DFT results

triclinic ordered SrSe$_{2.5}$S$_{0.5}$ in P1 by DFT-PBEsol => hole eff. mass (directional harmonic avg.) 0.196 m0, VRH shear modulus G 12.72 GPa, Young's modulus E in the Hill approximation 33.81 GPa, ω$_{max}$(Γ) of the simulation cell 353.1 cm-1, mixing energy relative to SrSe$_{3}$ and SrS$_{3}$ in the Pc structure 21.93 meV per atom, ν$_{VRH}$ 0.329
trigonal Rb$_{2}$NaRhI$_{6}$ in P$\bar{3}$m1 by DFT (r2SCAN) => hole eff. mass (directional harmonic avg.) 1.116 m0, ω$_{max}$(Γ) of the simulation cell 198.0 cm-1
monoclinic Fr$_{2}$Au$_{6}$SeS$_{3}$ in Cm by DFT (r2SCAN) => hole eff. mass (directional harmonic avg.) 0.657 m0, VRH shear modulus G 4.88 GPa, Young's modulus E in the Hill approximation 12.86 GPa, ω$_{max}$(Γ) of the simulation cell 329.9 cm-1, mixing energy relative to FrAu$_{3}$Se$_{2}$ and FrAu$_{3}$S$_{2}$ in the P$\bar{3}$m1 structure 1.074 meV per atom, ν$_{VRH}$ 0.317
defect chalcopyrite magnesium gallium selenide by MS1 => hole eff. mass (directional harmonic avg.) 0.912 m0
CaMgS2 in P4/mmm by DFT-PBEsol => hole eff. mass (directional harmonic avg.) 0.441 m0, VRH shear modulus G 45.72 GPa, Young's modulus E in the Hill approximation 112.0 GPa, elastic modulus C$_{11}$ 127.1 GPa, elastic modulus C$_{12}$ 46.76 GPa
monoclinic NaHBrI in Pm by DFT (r2SCAN) (remark: doubtful) => hole eff. mass (directional harmonic avg.) 1.063 m0
Lu2In3Ga3N8 in P3m1 by DFT (LDA) => hole eff. mass (directional harmonic avg.) 0.364 m0
Mg3SeO2 in Cmc21 by BLYP => hole eff. mass (directional harmonic avg.) 2.152 m0
cubic Fr$_{2}$TlInCl$_{6}$ in Fm$\bar{3}$m by DFT (r2SCAN) => hole eff. mass (directional harmonic avg.) 0.705 m0
rhombohedral KNa$_{2}$Au$_{3}$SbP in R3m by rMGGAC => hole eff. mass (directional harmonic avg.) 0.284 m0
tetragonal In$_{2}$OTe$_{2}$ in I4$_{1}$md by DFT-PBEsol (remark: doubtful) => hole eff. mass (directional harmonic avg.) 0.175 m0
orthorhombic Rb$_{2}$Au$_{2}$Se$_{3}$S in Amm2 by WC => hole eff. mass (directional harmonic avg.) 4.029 m0, mixing energy relative to RbAuS$_{2}$ and RbAuSe$_{2}$ in the P4/mbm structure 3.014 meV per atom
hexagonal KLaS$_{2}$ (potassium lanthanum sulfide) in P6$_{3}$/mmc by DFT-PBEsol => hole eff. mass (directional harmonic avg.) 1.508 m0, VRH shear modulus G 22.59 GPa, Young's modulus E in the Hill approximation 56.99 GPa, elastic modulus C$_{11}$ 81.31 GPa, elastic modulus C$_{12}$ 27.96 GPa
orthorhombic Na$_{4}$CuI$_{5}$ in Immm by mTASK (remark: doubtful) => hole eff. mass (directional harmonic avg.) 2.054 m0
tetragonal Mg$_{3}$GeTe$_{4}$ in I$\bar{4}$2m by r2SCAN+rVV10 => hole eff. mass (directional harmonic avg.) 0.638 m0
K2ThSnSe4 in P2/m by r2SCAN+D3(BJ)-ATM => hole eff. mass (directional harmonic avg.) 0.578 m0
monoclinic Cd$_{3}$Sc$_{3}$Sb$_{3}$SeS$_{2}$ in Cm by DFT-PBEsol (remark: doubtful) => hole eff. mass (directional harmonic avg.) 1.175 m0
monoclinic Mg$_{4}$STe$_{2}$Se in Pm by r2SCAN+rVV10 (remark: doubtful) => hole eff. mass (directional harmonic avg.) 0.471 m0
Sc7AlN8 in I4/mmm by DFT (r2SCAN) => hole eff. mass (directional harmonic avg.) 0.360 m0
Cd2ZnSe2Te in P3m1 by DFT (r2SCAN) => hole eff. mass (directional harmonic avg.) 0.238 m0
monoclinic Ca$_{3}$AsF$_{3}$ in P2$_{1}$/m by BLYP (remark: doubtful) => hole eff. mass (directional harmonic avg.) 0.876 m0
Be3MgS3Se in P3m1 by r2SCAN+SOC => hole eff. mass (directional harmonic avg.) 0.577 m0
rhombohedral Be$_{3}$CdS$_{3}$Se in R3m by DFT (r2SCAN) => hole eff. mass (directional harmonic avg.) 0.513 m0
Cd2AlBiO6 in R3 by hybrid DFT (HSE06) (remark: doubtful) => hole eff. mass (directional harmonic avg.) 2.063 m0
tetragonal Cd$_{2}$SnGeP$_{4}$ in I$\bar{4}$ by revTPSS => hole eff. mass (directional harmonic avg.) 0.155 m0
rhombohedral BaPdH$_{6}$ in R$\bar{3}$m by HLE17 => hole eff. mass (directional harmonic avg.) 0.666 m0
monoclinic ordered Rb$_{1.25}$Na$_{0.75}$S in Pm by DFT-PBEsol => hole eff. mass (directional harmonic avg.) 2.249 m0, VRH shear modulus G 9.62 GPa, Young's modulus E in the Hill approximation 24.98 GPa, ν$_{VRH}$ 0.298, longitudinal sound velocity v$_{l}$ (polycrystalline) 3.399 km/s
tetragonal CaAgAsO$_{4}$ in I$\bar{4}$ by vdW-DF-cx (remark: doubtful: it relaxed to a cell whose proportions differ from the given one's by over 8%) => hole eff. mass (directional harmonic avg.) 4.410 m0
monoclinic Ba$_{2}$CaPbSe$_{4}$ in P2/m by DFT-PBEsol (remark: doubtful) => hole eff. mass (directional harmonic avg.) 0.551 m0
tetragonal MgAlNS in P4/mmm by DFT-PBEsol (remark: doubtful: the gap is so narrow that the bands may be inverted) => hole eff. mass (directional harmonic avg.) 0.174 m0
tetragonal NaCdSb in P4/nmm by r2SCAN+rVV10 => hole eff. mass (directional harmonic avg.) 0.168 m0
monoclinic Cu$_{2}$Al$_{2}$SeS$_{3}$ in Pm by DFT-PBEsol => hole eff. mass (directional harmonic avg.) 0.917 m0, VRH shear modulus G 7.19 GPa, Young's modulus E in the Hill approximation 18.27 GPa, ω$_{max}$(Γ) of the simulation cell 490.4 cm-1, mixing energy relative to CuAlSe$_{2}$ and CuAlS$_{2}$ in the P42/m structure 0.430 meV per atom, ν$_{VRH}$ 0.271